First-principles data

| Compound | Case | Method | Remark | Result |
|---|---|---|---|---|
| an O vacancy with added 2 F near the interface of amorphous Al2O3 on amorphous InGaZnO4 | 1.5 Å into the amorphous InGaZnO4 from interface 1 | HISS | one site in one model; a nearby site is lower; a lower state of another sort isn't counted; a lower structure may be missing; not checked against measurements | total detachment energy of 2 F to free atoms, Fermi level at the valence band edge of amorphous InGaZnO$_4$ 3.49 eV; −ΔE for the capture of 2 free F atoms, E$_F$ at midgap of a-InGaZnO$_4$ 7.04 eV |
| V_O with 2 added F near the a-HfO$_2$/a-InGaZn$_4$O$_7$ interface | 1.0 Å into the a-HfO$_2$ from interface 1 | r²SCAN | one site in one model; not checked against measurements | −ΔE for the capture of 2 free F atoms, with q = 0 before and after capture 11.52 eV |
| V_O with 2 added F near the a-Al$_2$O$_3$/a-InGaZn$_4$O$_7$ interface | 0.2 Å into the a-Al$_2$O$_3$ from interface 1 | r²SCAN | one site in one model; a nearby site is lower; a lower state of another sort isn't counted; not checked against measurements | −ΔE for the capture of 2 free F atoms, with q = +1 before and after capture 8.63 eV |
| V_O with 2 added F near the a-HfO$_2$/a-InGaZnO$_4$ interface | 2.4 Å into the a-InGaZnO$_4$ from interface 1 | r²SCAN | one site in one model; includes a wider rearrangement of the stack; a lower structure may be missing; not checked against measurements | total detachment energy of 2 F to free atoms, Fermi level at the valence band edge of amorphous InGaZnO$_4$ 5.53 eV; −ΔE for the capture of 2 free F atoms, E$_F$ at midgap of a-InGaZnO$_4$ 7.04 eV; energy released on binding 2 free F atoms, for E$_F$ = E$_{CBM}$ of amorphous InGaZnO$_4$ 8.55 eV |
| V_O with 2 added F near the a-SiO$_2$/a-InGaZnO$_4$ interface | 1.3 Å into the a-InGaZnO$_4$ from interface 1 | HSE | one site in one model; not checked against measurements | −ΔE for the capture of 2 free F atoms, with q = 0 before and after capture 9.18 eV |
| V_O with 2 added F near the a-HfO$_2$/a-InGa$_3$Zn$_2$O$_8$ interface | 0.7 Å into the a-InGa$_3$Zn$_2$O$_8$ from interface 1 | HISS | one site in one model; not checked against measurements | −ΔE for the capture of 2 free F atoms, with q = 0 before and after capture 9.37 eV; energy released on binding 2 free F atoms, for E$_F$ = E$_{CBM}$ of amorphous InGa$_3$Zn$_2$O$_8$ 9.37 eV |